Calculated properties

Y2PdMn3Al4 (P-4m2) by GGA-PBEsol -> transverse elastic wave velocity in the polycrystal 2.438 km s⁻¹, Debye temperature from elastic constants 312.5 K
F6KU (No. 148) by N12 -> elastic stiffness coefficient c44 4.21 GPa, max. atomic spin moment ms 1.068 μB, Hill-averaged Poisson ratio 0.277, isotropic aggregate VP 1.934 km s⁻¹, transverse elastic wave velocity in the polycrystal 1.074 km s⁻¹, Debye temperature from elastic constants 138.2 K